According to PET-OMat-S (machine-learned potential), wurtzite InN [P63mc] (-1.5% uniaxial strain along [1-100]) has an E_strain of 1.744 meV atom⁻¹ and a σ_uniaxial (tensile > 0) of -2.298 GPa. At the HSE06 level, LaAuOSe [P4/nmm] shows a calculated electronic band gap of 1.32 eV.